{"formula": "TlFrF₃", "sg": "Fm3̄m", "xc": "r2SCAN", "energy above hull [meV/atom]": 0.0, "density [g/cm³]": 7.20, "formation energy with spin-orbit coupling [eV/atom]": -2.389}
{"formula": "GdB₁₂H₁₂", "sg": "Cc", "xc": "r2SCAN", "log moment slope with log volume": 0.19, "hydrostatic bulk modulus [GPa]": 23.8}
{"formula": "MgCO₃", "sg": "Pnma", "xc": "r2SCAN", "gap slope with pressure [meV/GPa]": -1.5, "calculated gap slope with log volume [eV]": 0.17, "calculated least direct gap slope with log volume [eV]": 0.10, "hydrostatic bulk modulus [GPa]": 110, "observed": "MgCO3 (magnesite, R-3c): bulk modulus 103 GPa"}
{"formula": "IrPdTe₄", "sg": "P2/m", "xc": "r²SCAN+rVV10", "formation energy [eV/atom]": -0.3}
{"formula": "C₁₂H₁₆O₃S", "sg": "P2₁", "xc": "r²SCAN+rVV10 shifted to the HSE06 gap", "refractive index at 589 nm (at 9° from c)": 1.68, "refractive index at 589 nm (along b)": 1.73, "refractive index at 589 nm (nearly perpendicular to the bc plane)": 1.81}
{"formula": "ZrSnSe3", "sg": "Pnma", "xc": "r²SCAN + SOC", "valence spin splitting [meV]": 0.00, "valence spin splitting coefficient α [eV Å]": 0.00, "conduction spin splitting [meV]": 0.00, "conduction spin splitting coefficient α [eV Å]": 0.00}
{"formula": "AlAsS₄", "sg": "P4̄2c", "xc": "r²SCAN+rVV10", "mean Bader charge (Al) [e]": 2.35, "mean Bader charge (As) [e]": 1.17, "mean Bader charge (S) [e]": -0.88}
{"formula": "Cs₂Se₂Cl", "sg": "C2/m", "xc": "r²SCAN+rVV10", "formation energy [eV/atom]": -1.3}
{"formula": "Zr4CoRh3", "sg": "Pm", "xc": "r2SCAN", "volume [Å³/atom]": 18}
{"formula": "SnAlPd₄Mn₂", "sg": "R3̄m", "xc": "r2SCAN", "electrons per atom (filled shells, Sn 5s)": 1.4, "band centre from the Fermi level (filled shells, Sn 5s) [eV]": -8.34, "electrons per atom (filled shells, Sn 5p)": 3.1, "band centre from the Fermi level (filled shells, Sn 5p) [eV]": -3.77}
{"formula": "InZn₄Pt₃Sr₂", "sg": "P4̄m2", "xc": "r2SCAN", "reflectance (450 nm) [%]": 53, "reflectance (550 nm) [%]": 63, "reflectance (633 nm) [%]": 64, "reflectance (650 nm) [%]": 63}
{"formula": "VHCl₄", "sg": "C2/c", "xc": "r²SCAN+U+rVV10", "volume [Å³/atom]": 24}
{"formula": "post-aragonite SrCO₃", "sg": "Pmmn", "xc": "r2SCAN", "hole mass (along c) [m_e]": 1.1, "hole mass (along b) [m_e]": 1.4, "hole mass (along a) [m_e]": 14}
{"formula": "PbSr₃Na₂O₆", "sg": "C2/m", "xc": "r2SCAN", "electron mass (at 9° from c) [m_e]": 0.41, "electron mass (at 9° from the normal to the bc plane) [m_e]": 0.47, "electron mass (along b) [m_e]": 0.52}
{"formula": "Ti₆Bi₇CaO₂₄", "sg": "P1", "xc": "r2SCAN", "electron mass (at 21° from a) [m_e]": 2.5, "electron mass (at 21° from b) [m_e]": 3.3}
{"formula": "Hf₄GeC₂Bi", "sg": "P6̄m2", "xc": "r2SCAN", "absorption of a small sphere in water (400 to 700 nm) [μm²/μm³]": 17, "absorption of a small sphere in water (700 to 1350 nm) [μm²/μm³]": 5.7}
{"formula": "CaLaPt", "sg": "Amm2", "xc": "r2SCAN", "volume [Å³/atom]": 31}
{"formula": "Bi₂Mg", "sg": "I4/mmm", "xc": "r²SCAN+rVV10", "nearest neighbours (Mg–Bi) [Å]": 3.12}
{"formula": "PuRhBi", "sg": "Pnma", "xc": "r2SCAN", "net magnetic moment [μB/atom]": 0.0}
{"formula": "Cd₃Cu₂Br₈", "sg": "C2/m", "xc": "r²SCAN+rVV10", "electrons per atom (filled shells, Cu 3d)": 9.8, "band centre from the valence band top (filled shells, Cu 3d) [eV]": -0.80, "electrons per atom (filled shells, Cd 4d)": 10, "band centre from the valence band top (filled shells, Cd 4d) [eV]": -8.51, "electrons per atom (filled shells, Br 4p)": 5.6, "band centre from the valence band top (filled shells, Br 4p) [eV]": -3.18}
{"formula": "Mo₂O₁₃P₃", "sg": "P1̄", "xc": "r²SCAN+U", "formation energy [eV/atom]": -2.2}
{"formula": "InMg₄Sc₃", "sg": "Immm", "xc": "r2SCAN", "plasma frequency [eV]": 2.81, "rms Fermi velocity [×10⁵ m/s]": 3.42, "resistivity times mean free path [×10⁻¹⁶ Ω m²]": 24.0, "lowest plasma frequency [eV]": 2.06, "highest plasma frequency [eV]": 3.82, "resistivity times mean free path along best axis [×10⁻¹⁶ Ω m²]": 15.0}
{"formula": "La₅Si₂As", "sg": "I4/mcm", "xc": "r2SCAN", "plasma frequency [eV]": 2.01, "rms Fermi velocity [×10⁵ m/s]": 2.60, "resistivity times mean free path [×10⁻¹⁶ Ω m²]": 33.6, "lowest plasma frequency [eV]": 1.89, "highest plasma frequency [eV]": 2.07, "resistivity times mean free path along best axis [×10⁻¹⁶ Ω m²]": 31.3}
{"formula": "Sr₃As₂", "sg": "Pnma", "xc": "r²SCAN+rVV10", "mean Bader basin volume (Sr) [Å³]": 21.7, "mean Bader basin volume (As) [Å³]": 46.7}